Simulation summary

We ran HSE on the (11-20) surface of Ba2NH in P-3m1 (7.7 Å film) and found that its calculated band gap Eg is 0.97 eV. When the Ti-Mo-Au compound Ti2MoAu in Fm-3m is calculated with r²SCAN+SOC, the near-Fermi-level density of states (DOS, window half-width ≈ 0.2 eV) is 0.892 states/eV per atom and the Fermi-surface average of vF is 3.076 10⁵ m/s.